Relaxed structures from a DFT study of a Ga vacancy near the interface of SiO2 on GaN(1-100)

They can include metastable forms and reference structures, such as a clean host or a free molecule. Learned potentials proposed many of the starting structures, and made any amorphous part.

A periodic cell (Ga159H8N160O140Si70, charge +3), relaxed in HSE06:
537
Lattice="12.7344 10.3688 0 -12.7344 10.3688 0 -0.7418 0.9081 25.2844" pbc="T T T"
N -1.895 14.986 0.288
N -1.84 4.698 0.407
Ga -1.864 13.06 0.55
N 1.422 15.144 0.491
Ga -1.823 2.727 0.569
N 4.583 4.854 0.619
Ga -1.805 7.915 0.635
Ga 1.407 8.033 0.583
N -1.888 9.87 0.628
N 1.47 10.035 0.583
N -11.255 10.088 0.598
N -5.013 15.005 0.63
N 4.554 15.216 0.637
Ga -0.263 16.101 0.567
Ga 1.443 18.508 0.609
Ga 1.411 2.819 0.671
N -5.029 4.612 0.692
N 1.402 4.768 0.66
Ga -4.997 8.014 0.67
Ga 7.738 8.033 0.688
N 10.854 9.913 0.655
Ga 1.401 13.175 0.656
Ga -1.817 18.362 0.678
Ga -8.164 8.078 0.786
Ga 4.56 8.062 0.79
N -8.112 10.028 0.811
N 4.621 10.023 0.816
Ga -8.129 13.271 0.785
Ga 4.597 13.258 0.795
N -5.048 9.982 0.877
N 7.701 10.001 0.894
Ga -4.998 13.093 0.889
Ga 7.732 13.07 0.932
Ga -0.216 10.559 1.418
Ga -0.203 0.273 1.495
Ga -3.395 5.351 1.524
Ga -0.252 5.425 1.454
N -0.228 12.56 1.545
Ga -3.387 15.723 1.542
N -0.157 17.763 1.546
N -0.216 2.214 1.564
Ga -6.561 5.432 1.632
Ga 6.189 5.431 1.631
Ga 2.978 5.49 1.58
N -3.396 7.3 1.609
N -0.18 7.386 1.578
Ga 2.947 15.89 1.554
N -3.375 17.681 1.593
N -6.574 7.373 1.677
N 2.927 7.433 1.666
N 6.167 7.378 1.676
Ga -3.405 10.564 1.686
Ga 9.34 10.597 1.725
Ga -9.729 10.695 1.679
Ga 2.989 10.653 1.669
N -3.334 12.493 1.692
N 9.409 12.538 1.711
N -9.742 12.633 1.674
N 2.963 12.62 1.672
N 2.929 17.819 1.675
Ga 6.15 10.639 1.822
Ga -6.582 10.655 1.812
N -6.603 12.593 1.813
N 6.107 12.58 1.826
N -0.228 4.805 3.343
N -3.477 15.088 3.319
Ga -0.223 2.837 3.407
N -3.379 4.782 3.41
N 2.972 4.832 3.427
Ga -3.4 7.939 3.44
Ga -0.191 7.995 3.405
N -0.197 10.005 3.356
Ga -0.231 12.77 3.401
N 2.953 15.184 3.415
Ga -0.218 18.374 3.409
N -0.176 20.353 3.354
Ga -3.349 2.823 3.51
Ga 2.974 2.879 3.492
Ga 9.406 7.938 3.469
Ga -6.568 8.009 3.505
Ga 2.96 8.022 3.488
Ga 6.177 8.003 3.509
Ga -9.757 8.083 3.481
N -3.417 9.896 3.493
N 9.353 9.935 3.514
N -9.757 10.017 3.49
N 2.982 9.991 3.486
Ga -3.41 13.222 3.464
Ga 2.978 13.216 3.484
N -6.585 15.188 3.485
N 6.159 15.169 3.478
N -6.592 9.954 3.59
N 6.158 9.957 3.601
Ga -6.577 13.244 3.584
Ga 6.16 13.218 3.596
N -0.456 15.214 3.805
Ga -1.784 5.428 4.338
Ga 1.355 5.438 4.329
Ga -1.817 10.466 4.336
Ga -4.911 15.799 4.326
N -1.764 2.177 4.405
N 1.364 2.233 4.373
Ga -4.955 5.415 4.381
Ga 4.554 5.456 4.38
N -8.192 7.394 4.42
N -4.978 7.359 4.415
N -1.775 7.397 4.383
N 1.363 7.401 4.407
N 4.552 7.402 4.419
N 7.782 7.373 4.406
Ga -8.184 10.643 4.449
Ga -4.98 10.591 4.437
Ga 1.392 10.56 4.382
Ga 4.559 10.617 4.449
Ga 7.786 10.604 4.436
Ga 10.972 10.569 4.371
Ga -11.377 10.653 4.354
N -4.961 12.541 4.443
N -1.819 12.479 4.376
N -8.187 12.59 4.446
N 1.363 12.571 4.389
N 7.78 12.568 4.441
N -1.327 15.489 4.448
Ga 4.6 15.825 4.386
N 1.387 17.795 4.419
N -1.736 17.854 4.386
N 4.532 12.582 4.451
Ga 1.63 15.944 4.511
Ga -1.787 2.839 6.226
Ga 1.367 2.856 6.213
N -4.964 4.793 6.227
N -1.793 4.803 6.192
N 1.366 4.814 6.186
N 4.552 4.803 6.223
Ga -1.777 7.996 6.238
Ga 7.752 8.045 6.216
N -11.36 10.017 6.209
N -1.786 10.005 6.231
N 1.39 9.969 6.22
N 10.961 9.981 6.242
Ga -1.809 12.685 6.228
Ga -4.986 13.189 6.246
Ga 1.387 13.181 6.229
N -4.968 15.149 6.209
N 1.404 15.157 6.232
N 4.577 15.167 6.223
Ga -1.768 18.392 6.178
Ga -8.174 8.037 6.263
Ga -4.982 7.995 6.25
Ga 1.387 7.998 6.251
Ga 4.555 8.025 6.258
N -8.191 9.981 6.265
N -4.993 9.951 6.264
N 4.559 9.979 6.269
N 7.771 9.979 6.27
Ga -8.182 13.219 6.261
Ga 4.57 13.205 6.27
Ga 7.777 13.206 6.265
Ga 1.399 18.47 6.255
Ga -0.215 5.433 7.148
Ga 2.949 5.439 7.138
Ga 6.116 5.438 7.14
N -9.779 12.586 7.144
N 2.958 12.571 7.15
Ga -0.207 0.271 7.163
N -0.208 2.218 7.155
Ga -6.543 5.431 7.158
Ga -3.369 5.424 7.155
N -6.589 7.38 7.169
N -3.368 7.388 7.158
N -0.195 7.399 7.204
N 2.967 7.393 7.201
N 6.167 7.385 7.158
Ga -3.426 10.532 7.189
Ga -0.162 10.534 7.189
Ga -9.778 10.639 7.167
Ga -6.594 10.612 7.165
Ga 2.977 10.605 7.176
Ga 6.165 10.616 7.163
Ga 9.375 10.626 7.157
N -3.4 12.549 7.191
N -6.57 12.572 7.161
N -0.198 12.561 7.159
N 6.169 12.573 7.162
N 9.364 12.578 7.181
Ga 3.062 15.822 7.199
N -3.357 17.76 7.16
N -0.176 17.787 7.216
N 2.957 17.764 7.203
Ga -3.707 15.933 7.337
Ga 0.127 15.958 7.36
Ga -0.218 2.853 8.985
N -3.377 4.797 8.995
N -0.216 4.81 8.989
N 2.96 4.806 8.968
Ga -6.588 8.02 9.014
Ga -3.363 8.001 9.006
Ga 6.151 8.024 9.005
N -9.776 9.983 8.989
N -6.589 9.971 8.982
N -3.384 9.966 9.009
N -0.198 9.964 9.008
N 2.963 9.976 8.996
N 6.155 9.971 8.98
N 9.362 9.993 8.99
Ga -9.771 13.218 8.972
Ga -6.572 13.212 8.994
Ga -3.394 13.188 9.043
Ga -0.222 13.187 9.007
Ga 2.974 13.198 8.987
Ga 6.174 13.212 8.997
Ga 9.349 13.215 9.023
N -3.37 15.149 9.005
N -6.554 15.171 8.98
N -0.219 15.156 9.004
N 2.964 15.165 8.994
N 6.172 15.167 8.991
Ga -3.349 18.43 9.013
N -0.196 20.362 8.995
Ga -0.173 8.004 9.076
Ga 2.965 8.025 9.064
Ga -0.173 18.44 9.105
Ga 2.968 18.415 9.075
N -1.795 2.218 9.942
N 1.375 2.193 9.862
Ga -4.96 5.407 9.946
Ga 4.557 5.447 9.881
Ga 1.375 5.46 9.915
N -4.972 7.361 9.866
N 7.78 7.36 9.854
Ga -11.345 10.604 9.95
Ga -8.182 10.602 9.918
Ga -5.008 10.622 9.893
Ga -1.788 10.6 9.928
Ga 4.564 10.593 9.918
Ga 7.742 10.637 9.881
Ga 10.951 10.636 9.921
N 1.372 12.55 9.862
N -8.165 12.562 9.866
N -1.799 12.573 9.937
N 4.574 12.556 9.87
Ga 4.584 15.816 9.906
Ga -1.801 5.415 9.961
N -8.182 7.395 9.985
N -1.778 7.372 9.958
N 4.563 7.396 9.975
Ga 1.394 10.574 9.959
N -4.993 12.584 9.95
N 7.747 12.589 9.95
Ga -5 15.783 9.988
Ga -1.804 15.812 9.978
Ga 1.417 15.84 9.978
N -1.772 17.751 9.954
N 1.411 7.406 10.081
N 1.406 17.777 10.084
Ga 1.378 2.879 11.647
N 1.363 4.839 11.719
N 4.567 4.806 11.676
Ga -4.961 8.034 11.658
Ga 7.777 8.043 11.653
N -8.202 9.961 11.729
N -5.014 9.981 11.681
N -1.784 9.955 11.731
N 4.54 9.958 11.729
N 7.729 9.982 11.67
N 10.953 9.961 11.725
Ga -8.182 13.218 11.673
Ga 1.383 13.229 11.658
Ga 4.563 13.211 11.681
N 1.366 15.193 11.742
N 4.565 15.17 11.692
Ga -1.788 2.857 11.789
N -4.948 4.778 11.796
N -1.827 4.803 11.807
Ga -1.773 8.002 11.79
N -11.345 9.937 11.762
N 1.39 9.933 11.77
Ga -5.026 13.196 11.83
Ga -1.79 13.216 11.796
Ga 7.718 13.206 11.822
N -4.948 15.14 11.806
N -1.823 15.166 11.798
Ga -1.771 18.387 11.795
Ga -8.156 8.028 11.864
Ga 4.58 8.024 11.853
Ga 1.419 8.012 12.034
Ga 1.423 18.395 12.053
N -9.784 12.599 12.52
N 2.957 12.59 12.521
N -0.159 2.152 12.615
N -6.484 7.332 12.614
N 6.258 7.331 12.603
Ga -3.409 10.579 12.606
Ga 9.33 10.588 12.6
N -3.395 12.515 12.64
N -0.163 12.515 12.613
N 9.342 12.519 12.642
N -3.409 17.789 12.645
Ga 2.986 5.415 12.658
N -3.414 7.423 12.651
Ga -6.603 10.545 12.678
Ga -0.2 10.543 12.708
Ga 6.142 10.545 12.673
Ga -9.77 10.623 12.728
Ga 2.971 10.609 12.73
N -6.644 12.508 12.722
N 6.099 12.506 12.724
Ga -6.596 15.748 12.67
Ga 6.155 15.745 12.67
Ga 2.999 15.778 12.688
Ga -0.198 20.926 12.702
Ga -3.394 5.442 12.819
Ga -0.211 5.372 12.76
Ga -0.212 15.741 12.77
Ga -3.392 15.813 12.82
N -0.238 7.326 12.911
N -0.238 17.692 12.906
N 3.106 7.37 13.1
N 3.101 17.735 13.112
H -3.365 12.79 13.622
H 9.369 12.792 13.625
O 2.89 4.448 14.151
O -6.645 9.531 14.189
O 6.104 9.528 14.183
O -3.573 9.77 14.194
O 9.164 9.769 14.185
H -9.844 10.27 14.206
H 2.896 10.27 14.21
Si -9.84 13.234 14.166
Si 2.898 13.216 14.172
O -6.741 14.767 14.182
O 2.878 14.8 14.169
O 5.981 14.768 14.183
Si 0.04 2.762 14.253
O -0.192 4.339 14.252
Si -6.362 7.964 14.264
Si 6.377 7.959 14.256
Si -3.517 8.178 14.263
O -0.228 9.611 14.272
Si 0.037 13.125 14.253
Si -6.98 13.2 14.335
Si 5.762 13.198 14.338
O -0.186 14.704 14.253
Si -3.515 18.547 14.259
O -0.221 19.977 14.26
Si -0.583 8.074 14.525
Si -0.581 18.444 14.52
O -3.319 5.028 14.586
O -3.28 15.368 14.573
O 1.511 2.304 14.784
O -8.464 12.717 14.814
O 1.506 12.652 14.774
O 4.278 12.705 14.815
O -7.523 7.069 14.941
O 5.215 7.061 14.925
Si 3.64 7.476 14.895
O -4.906 7.6 14.891
O 7.834 7.59 14.882
O -2.128 7.748 14.934
Si 3.637 17.846 14.908
O -2.125 18.116 14.928
O -1.096 12.299 15.044
O -1.07 1.912 15.052
O -6.074 12.505 15.434
O 6.68 12.517 15.438
O -9.042 8.909 15.694
O 3.711 8.909 15.682
O 0.172 17.746 15.749
O 2.851 6.446 15.843
O 0.162 7.383 15.763
O 2.857 16.805 15.852
Si -3.41 4.698 16.159
Si -3.39 15.066 16.151
O -4.843 14.482 16.503
O 7.865 14.51 16.538
Si -1.397 2.279 16.588
O -2.408 3.5 16.551
Si -1.377 12.661 16.594
O -2.354 13.913 16.6
Si -5.47 13.049 16.826
Si 7.242 13.072 16.846
O -4.493 11.823 17.121
O -3.11 5.855 17.238
O 8.203 11.847 17.196
O -3.154 16.265 17.2
O -0.029 2.737 17.293
Si -8.843 9.155 17.304
Si 3.901 9.158 17.293
O 0.027 13.079 17.253
Si 0.093 7.583 17.385
O -1.965 11.39 17.387
O 10.742 11.377 17.375
Si 0.098 17.944 17.372
Si 2.783 6.41 17.477
Si 2.781 16.77 17.486
O 0.394 9.159 17.584
O 2.792 10.284 17.639
O 0.405 19.515 17.577
O -9.943 10.286 17.661
O 1.243 6.584 17.932
O 1.237 16.939 17.929
O -9.12 7.7 17.974
O 3.631 7.702 17.961
O -7.455 9.613 18.017
O 5.285 9.624 18.014
O -6.43 13.302 18.08
O 6.239 13.323 18.066
O 3.412 5.091 18.154
O -1.259 7.282 18.189
Si -3.38 11.415 18.171
Si 9.355 11.441 18.204
O 3.413 15.457 18.172
O -1.265 17.65 18.156
Si -11.302 9.982 18.485
Si 1.44 9.986 18.478
Si -2.621 6.528 18.615
Si -2.634 16.912 18.577
Si 0.413 2.499 18.825
O -3.704 9.992 18.774
O 9.052 10.024 18.832
Si 0.424 12.868 18.803
O 1.637 3.452 19.098
O -3.812 7.489 19.122
O -11.944 11.325 19.051
O 0.82 11.336 19.059
O 1.618 13.846 19.123
O -3.797 17.882 19.128
Si 3.092 4.017 19.332
O -3.336 12.565 19.308
O 9.449 12.595 19.332
O -8.592 13.175 19.373
O 4.12 13.168 19.413
Si 3.082 14.389 19.354
Si -7.013 12.914 19.524
Si 5.707 12.928 19.528
Si -7.111 9.836 19.612
Si 5.629 9.848 19.609
O 1.841 9.011 19.676
O -0.805 13.285 19.742
O 1.823 19.384 19.695
O -0.766 2.904 19.83
Si -4.187 8.881 19.821
Si 8.553 8.893 19.845
O -2.311 5.593 19.925
O -6.711 11.377 19.856
O 6.029 11.391 19.852
O -2.318 15.937 19.856
O -5.795 8.976 20.048
O 6.944 8.988 20.053
Si -2.156 12.734 20.401
Si -2.143 2.389 20.464
O -8.426 9.544 20.536
O 4.318 9.548 20.531
O 6.368 13.8 20.731
O 3.106 4.665 20.803
Si -9.83 8.779 20.845
Si 2.917 8.774 20.831
O -6.378 13.772 20.751
O 3.104 15.045 20.823
O 3.289 7.226 20.912
O 3.275 17.601 20.937
O -1.85 11.267 20.963
O 10.842 11.294 21.073
O -4.606 15.691 21.053
O -4.588 5.342 21.151
O 5.449 5.811 21.23
O -3.308 9.074 21.187
O 9.422 9.062 21.226
Si -3.017 15.418 21.22
O 5.454 16.2 21.233
Si -2.99 5.083 21.31
O -2.683 13.851 21.44
O -2.675 3.505 21.492
Si 3.849 5.877 21.52
Si -6.062 15.157 21.507
Si 6.673 15.167 21.528
Si 3.857 16.254 21.53
O -0.67 8.974 21.759
Si -2.023 9.883 21.768
O -0.682 19.346 21.802
Si -2.042 20.252 21.823
O 2.066 9.157 22.142
O -10.68 9.164 22.162
O -2.461 16.127 22.612
O -2.404 5.764 22.697
Si 0.583 9.283 22.771
Si 0.579 19.669 22.799
O 3.458 5.791 23.104
O -12.444 10.88 23.141
O 0.307 10.869 23.108
O -5.956 15.093 23.136
O 3.467 16.161 23.118
O 6.69 15.06 23.157
O -2.216 10.373 23.295
O 10.493 10.287 23.383
O -4.526 11.032 23.812
O 8.217 11.062 23.82
O -10.11 11.287 23.831
O 2.63 11.277 23.835
O -7.314 11.077 23.871
O 5.429 11.09 23.884
O -4.495 17.125 23.895
O -4.468 6.613 23.961
Si -2.941 16.757 24.008
Si -2.861 6.459 24.088
O -7.113 6.824 24.149
O 5.606 6.85 24.083
O 0.547 8.429 24.14
Si -5.84 5.857 24.241
Si -11.637 11.695 24.243
Si 1.096 11.659 24.233
Si -5.842 16.288 24.202
O 0.546 18.814 24.182
Si 4.023 6.633 24.346
Si -2.989 11.369 24.252
Si 9.753 11.389 24.281
O -2.604 12.921 24.339
O -2.6 2.572 24.35
O 0.79 2.884 24.352
O -2.282 7.906 24.37
H -5.699 8.728 24.443
O 0.769 13.218 24.356
Si 4.033 16.995 24.363
O -9.275 8.098 24.53
O 3.456 8.106 24.52
H 7.009 8.768 24.456
Si -5.878 11.54 24.517
Si 6.863 11.553 24.534
Si -8.704 11.689 24.48
Si 4.032 11.684 24.488
O -8.649 13.278 24.536
O 4.064 13.277 24.543
O -2.088 18.067 24.494
O -5.778 13.111 24.627
O 6.953 13.124 24.654
H 0.986 16.216 24.811
H 0.69 6.011 24.978
